## gas-phase ion-pair formation e⁻ + Pt(MeCp)Me3 → PtMe3⁺ + MeCp⁻ + e⁻
B2GP-PLYP-D3(BJ)//ωB97X-D3(BJ) results
remark: not checked against measurements
0 K thermochemical limit for the reaction: 8.26 eV

## the gas-phase dissociative electron attachment e⁻ + ZnMe(NCO) → ZnMe⁻ + NCO
CCSD(T)//ωB97X-D3(BJ) results
remark: not checked against measurements
0 K thermochemical limit for the reaction: 3.92 eV

## ion-pair production in the gas phase (e + SnCl2(NH2)2 → SnCl2(NH2)⁺ + NH2⁻ + e)
r²SCAN-D4//ωB97X-D3(BJ) results
remark: not checked against measurements
0 K thermochemical limit for the reaction: 10.37 eV

## gas-phase dissociative ionization e⁻ + SiH(NMe2)2 → SiH(NMe2)⁺ + NMe2 + 2 e⁻
r²SCAN-D4//ωB97X-D3(BJ) results
remark: not checked against measurements
0 K thermochemical limit for the reaction: 10.05 eV

## gas-phase dissociative electron attachment e⁻ + SiMeF3 → SiF3⁻ + CH3
ωB97M-V//ωB97X-D3(BJ) results
remark: not checked against measurements
0 K thermochemical limit for the reaction: 1.89 eV

## appearance of H⁺ from gaseous TiH2F2 under electron impact (co-products: TiHF2 + 2 e⁻)
PBE0-D3(BJ)//ωB97X-D3(BJ) results
remark: not checked against measurements
0 K thermochemical limit for the reaction: 15.91 eV

## gas-phase dissociative ionization e⁻ + SiCl(OEt) → SiCl + OEt⁺ (rearranged) + 2 e⁻
r²SCAN-D4//ωB97X-D3(BJ) results
remark: not checked against measurements
0 K thermochemical limit for the reaction: 10.97 eV

## gas-phase ion-pair formation e⁻ + AlMe(OEt) → AlMe⁺ + OEt⁻ + e⁻
B2GP-PLYP-D3(BJ)//ωB97X-D3(BJ) results
remark: not checked against measurements
0 K thermochemical limit for the reaction: 9.48 eV

## the gas-phase dissociative electron attachment e⁻ + RuI(CO)3 → Ru(CO)3 + I⁻
CCSD(T)//ωB97X-D3(BJ) results
remark: not checked against measurements
0 K thermochemical limit for the reaction: -0.53 eV

## C2H4 + H⁻ channel of DEA to gaseous C2H5, parent molecule: ethyl radical
r²SCAN-D4//ωB97X-D3(BJ) results
remark: not checked against measurements
0 K thermochemical limit for the reaction: 1.08 eV

## gas-phase dissociative ionization e⁻ + Hdmap → (CH3)2NCH2CHCH3⁺ (rearranged) + OH + 2 e⁻, parent molecule: 1-dimethylamino-2-propanol
ωB97M-V//ωB97X-D3(BJ) results
0 K thermochemical limit for the reaction: 8.90 eV

## gas-phase dissociative electron attachment e⁻ + SiMe2F2 → SiMeF2 + CH3⁻
PBE0-D3(BJ)//ωB97X-D3(BJ) results
remark: not checked against measurements
0 K thermochemical limit for the reaction: 4.11 eV

## the gas-phase ion-pair formation e⁻ + IrCl3Br → IrCl3⁺ + Br⁻ + e⁻
B2GP-PLYP-D3(BJ)//ωB97X-D3(BJ) results
remark: not checked against measurements; a ground state's spin is unsure
0 K thermochemical limit for the reaction: 7.86 eV

## gas-phase dissociative ionization e⁻ + YCl2(SMe) → YCl(SMe) + Cl⁺ + 2 e⁻
B2GP-PLYP-D3(BJ)//ωB97X-D3(BJ) results
remark: not checked against measurements
0 K thermochemical limit for the reaction: 18.19 eV

## gas-phase dissociative electron attachment e⁻ + ZnCp → Zn + Cp⁻
PBE0-D3(BJ)//ωB97X-D3(BJ) results
remark: not checked against measurements
0 K thermochemical limit for the reaction: -1.02 eV

## gas-phase dissociative electron attachment e⁻ + SiEt2 → SiEt + C2H5⁻
B2GP-PLYP-D3(BJ)//ωB97X-D3(BJ) results
remark: not checked against measurements
0 K thermochemical limit for the reaction: 3.23 eV

## gas-phase dissociative electron attachment e⁻ + InH2(NMe2) → InH2⁻ + NMe2
PBE0-D3(BJ)//ωB97X-D3(BJ) results
remark: not checked against measurements
0 K thermochemical limit for the reaction: 1.24 eV

## gas-phase dissociative ionization e⁻ + AsH(NMe2) → As(NMe2)⁺ + H + 2 e⁻
CCSD(T)//ωB97X-D3(BJ) results
remark: not checked against measurements
0 K thermochemical limit for the reaction: 9.70 eV

## gas-phase ion-pair formation e⁻ + InH3(NHMe2) → InH2(NHMe2)⁺ + H⁻ + e⁻
PBE0-D3(BJ)//ωB97X-D3(BJ) results
remark: not checked against measurements
0 K thermochemical limit for the reaction: 7.92 eV

## the gas-phase dissociative electron attachment e⁻ + Ru(CO)(N2) → Ru(CO)⁻ + N2
PBE0-D3(BJ)//ωB97X-D3(BJ) results
remark: not checked against measurements
0 K thermochemical limit for the reaction: -0.07 eV

## gas-phase DI channel e⁻ + MoCl3(NH2) → 2e⁻ + MoCl2(NH2)⁺ + Cl
PBE0-D3(BJ)//ωB97X-D3(BJ) results
remark: not checked against measurements
0 K thermochemical limit for the reaction: 11.63 eV

## gas-phase dissociative electron attachment e⁻ + HfH(iPr)3 → Hf(iPr)3⁻ + H
ωB97M-V//ωB97X-D3(BJ) results
remark: not checked against measurements
0 K thermochemical limit for the reaction: 3.23 eV

## gas-phase dissociative ionization e⁻ + IrCp(OH2) → IrCp⁺ + H2O + 2 e⁻
B2GP-PLYP-D3(BJ)//ωB97X-D3(BJ) results
remark: not checked against measurements; a ground state's spin is unsure
0 K thermochemical limit for the reaction: 7.26 eV

## gas-phase dissociative electron attachment e⁻ + Hf(EtCp)(NMe2)3 → Hf(NMe2)3 + EtCp⁻
B2GP-PLYP-D3(BJ)//ωB97X-D3(BJ) results
remark: not checked against measurements
0 K thermochemical limit for the reaction: 2.78 eV